First-principles data

Q: What does r2SCAN give for Ni$_{8}$Si (I4/mmm, #139)?
A: The bulk modulus is 225 GPa.

Task: estimate the PBEsol result for CdZnTe$_{2}$ (Pna2$_{1}$, #33) (under uniaxial strain of -1.2% in the [001] direction).
Answer: hole effective mass m$_{h}$* harmonically averaged over directions 0.185 m_0, strain-induced change in total energy 1.045 meV atom⁻¹ and uniaxial stress (tension positive) -0.848 GPa

Q: What does r2SCAN give for ScV$_{2}$ (P6/mmm, #191) ((0001) biaxial strain, ε = +2%)?
A: The density of states N(E) averaged over approximately E$_{F}$ ± 0.2 eV is 0.800 states/eV per atom, the ⟨v$_{F}$⟩ is 3.220 10⁵ m/s and the mean biaxial stress (tension positive) is 4.842 GPa.

Q: What does mBEEF give for CsRbCa$_{2}$Bi$_{2}$ (P4mm, #99)?
A: The effective mass of electrons is 0.20 m_0.

Task: estimate the PET-OMAD-S (machine-learned potential) result for YIn3N4 (Pm-3m).
Answer: cell volume per atom 13.1 Å^3/atom

Q: What does r2SCAN give for Mn$_{3}$Ag$_{5}$ (P2/m, #10)?
A: The net spin moment is 0.00 μB/atom.

Task: estimate the PBEsol result for Ti$_{2}$MnAu$_{9}$ (P4/mmm, #123) (remark: doubtful).
Answer: mean NN distance 2.861 Å and c-axis length 12.31 Å

Task: estimate the mTASK result for beta-MoSi$_{2}$.
Answer: median optical excitation energy 3.921 eV

Q: What does r2SCAN give for Ir$_{2}$PtNiSi$_{4}$ (Amm2, #38)?
A: The cell volume per atom is 13.3 Å^3/atom.

Q: What does optPBE-vdW give for PbCdSn$_{4}$S$_{6}$ (P2/m, #10) (P = 2 GPa)?
A: The cell volume per atom is 24.3 Å^3/atom.

Task: estimate the r2SCAN result for MgNa$_{2}$SnTe$_{4}$ (I$\bar{4}$, #82) (remark: doubtful: it relaxed to a cell whose proportions differ from the given one's by over 8%).
Answer: bulk modulus 19 GPa

Task: estimate the rVV10 result for C$_{7}$H$_{5}$BrO$_{2}$ (P2$_{1}$, #4) (remark: doubtful).
Answer: hole effective mass m$_{h}$* harmonically averaged over directions 2.337 m_0